Simulation summary

the reaction CH3* → CH2* + H* on Si-terminated NbSi2(10-12) precovered with 7.8 CH3 per nm², 1.53 nm² cell
functional: optB88-vdW//rev-vdW-DF2
remark: not checked against measurements; the surface itself rearranges; the layer rearranges into a higher form than its reference, and a lower one may exist; an adsorbed state may be short-lived; may include a further rebuilding of the surface
ΔEr (each adsorbed species calculated separately): -0.15 eV

oxygen vacancy near the a-Al2O3/a-SiO2 interface, z = 2.6 Å into amorphous Al2O3, with z = 0 at interface 1
functional: HSE
remark: one site in one model; a metastable level; includes a wider rearrangement of the stack; a lower structure may be missing; this method missed its lab check
Et − Ev (+2/+1), a-Al2O3: 4.29 eV

β-Si3N4(0001) (NH2: 6.0 nm⁻², NH: 6.0 nm⁻²), etch step (*N)2(*NH)SiH + HF(g) → (*N)2(*NH)SiF + H2(g) (HF replacing H), simulation box with 1.50 nm² in-plane area
functional: HSE06-D3(BJ)//r2SCAN+rVV10 with a ωB97M-V cluster correction
remark: not checked against measurements
reactant adsorption energy (negative if bound): -0.74 eV

Si2N2O (disilicon dinitride oxide), nitrogen recoil atom, sinoite phase, lattice parameters c < b < a, knock-on atom bound to 3 Si, supercell of 200 atoms at 0 K, launched with 17.2 eV in the [-0.36 -1 0.1] direction, 69° from head-on toward a bonded neighbour, O atom 4.1 Å ahead and 0.2 Å off the launch line, single run
functional: HSE06 on r2SCAN geometries
remark: not checked against measurements
stored energy of the relaxed damage: 10.04 eV

diamond cubic silicon in Fd-3m, defect pair of substitutional Al and substitutional Au, charge 0, spin 1, about C3v symmetry, nucleus: Si with 3 Si at 2.34 to 2.37 Å and 1 Al at 2.43 Å, 4.05 Å from the atom with the most spin, mean of 3 alike
functional: PBEsol on HSE06 geometries
remark: the ground state is unsure; the isotropic part lacks core polarization
isotropic ²⁹Si hyperfine parameter A_iso: -7.57 MHz
²⁹Si anisotropic hyperfine parameter b (with A∥ = a + 2b): -2.56 MHz

amorphous oxide with a metal composition of In:Ga:Zn = 3:2:1, O atom (bonded to 2 In and 1 Ga at 1.81 to 2.13 Å), pristine structure from quench run 4
functional: LAK on r2SCAN geometries
remark: such values missed their lab check; a learned potential made the glass
nuclear quadrupole coupling constant C_Q of ¹⁷O: 5.00 MHz

aqueous Si(OSiH3)(OH)2-OSiH3 + OH⁻ reaction (Si–O cleavage, SiO2 cluster model), explicit solvation by 6 further H2O, 1 mol dm⁻³ etchant, by an associative mechanism
functional: r2SCAN-D4/SMD//B3LYP-D4
remark: this method missed its lab check
Gibbs free energy barrier at 25 °C (largest rise from the reactants or any preceding minimum): 66.9 kJ/mol
decadic logarithm of the Eyring–Polanyi rate per bond in s⁻¹ at 25 °C with etchant at 1 mol dm⁻³: 1.1

4H-silicon carbide in P63mc, defect pair of O on the C site and interstitial H, quasi-cubic (k) C site, total magnetic moment 1 μB for q = 0 and 0 μB for q = -1, metastable configuration for q = 0
functional: HISS
mass-weighted displacement ΔQ between charge states 0 and -1: 5.63 amu^½ Å
maximum atomic displacement between charge states 0 and -1: 0.98 Å

amorphous In-Ga-O with In:Ga = 3:1, O atom (bonded to 3 Ga; 3.08 Å from the defect) at an O vacancy (charge 0; the missing O was bonded to 3 In and 1 Ga; nearest metals In at 1.7 Å, In at 2.0 Å, Ga at 2.4 Å, In at 2.7 Å and In at 3.6 Å)
functional: HSE06 on r2SCAN geometries
remark: such values missed their lab check; a learned potential made the glass
nuclear quadrupole coupling constant C_Q of ¹⁷O: 5.12 MHz

amorphous LaAlO3, reaction Al-O + H2 → Al-H + H-O of one molecule with one Al-O bond, at one 1.76 Å bond picked as typical, with the attacked Al bonded to 4 O, and the leaving O to 2 Al and 1 La at angles of 113° and 125° to the bond
functional: rev-vdW-DF2 on r2SCAN+rVV10 geometries
remark: the same calculation in r2SCAN+rVV10 missed its lab check on reaction energies; a learned potential made the glass; other bonds change too; the search is unsure in glasses with a metal; the attacked bond doesn't fully break
overall reaction energy from the free gas molecule and guest-free glass to the product (negative if downhill): 1.65 eV

CHOH adsorbed on Rh(111) precovered with 1.9 acac per nm², 1.57 nm² cell, acac: acetylacetonate
functional: RPBE//rev-vdW-DF2
remark: the same calculation in rev-vdW-DF2 missed its lab check on clean surfaces
formation energy relative to CH4(g), H2O(g) and H2(g): 2.06 eV

bixbyite In2O3 in Ia-3, Rh on In's site, charge +1, spin 1/2, on the In site with 6 O at a mean 2.18 Å, about Ci symmetry, nucleus: O with 1 Rh at 1.99 Å and 3 In at 2.22 to 2.29 Å, 1.99 Å from the atom with the most spin, mean of 2 alike
functional: r2SCAN on HSE06 geometries
remark: in a test radical the isotropic part was over 25% off the all-electron value
a_iso(¹⁷O): -9.85 MHz
electron–nuclear dipolar coupling constant T for ¹⁷O (A∥ = A_iso + 2T): -12.1 MHz

gas-phase dissociative electron attachment e⁻ + NbCl4(OSiMe3) → NbCl3(OSiMe3)⁻ + Cl
functional: r2SCAN-D4//ωB97X-D3(BJ)
remark: not checked against measurements
minimum energy thermochemically required for the reaction at 0 K: 1.65 eV

hexagonal gallium nitride, defect pair of Li on the Ga site and O on the N site, spin state with total moment 2 μB for defect charge +1 and 1 μB for defect charge 0
functional: HSE
remark: such values missed their lab check
1D effective phonon energy ħΩ, charge +1, +1/0 CCD: 33 meV
E_rel (q = 0, from the q = +1 geometry): 0.64 eV
Huang–Rhys S of the final charge state 0 after a vertical transition at the geometry of charge state +1: 13
1D effective phonon energy ħΩ, charge 0, +1/0 CCD: 43 meV

orthorhombic MoN (molybdenum mononitride) in Pnma, Br diffusing interstitially, in its equilibrium configuration Br kicks out a host N atom and occupies its site
functional: r2SCAN+rVV10 on rescaled r2SCAN geometries
remark: not checked against measurements; the small cell strains the interstitial, raising its energy; the small cell strains the saddle, raising its energy; the barrier along one axis is at rougher settings; one hop wasn't confirmed by a DFT saddle, so a barrier may be higher; a lower path may have been missed
diffusion barrier along [010] without ZPE correction: 4.90 eV
migration energy Em along [010] including r2SCAN ZPE: 4.88 eV

bare Ru(0001), band of the bend of CH bonded to two C and two Ru (mixed with the bend of CH bonded to two C and Ru; the highest in wavenumber of 3 such; one mode per cell) at the reacting site after the step RuCp2 → C10H9Ru* + H* (RuCp2 dissociates at a C-H bond of a ring), 1.0 nm² cell
functional: GGA-PBEsol
remark: such values missed their lab check in r2SCAN+rVV10; the product may have lower forms
harmonic frequency ω: 1196 cm^-1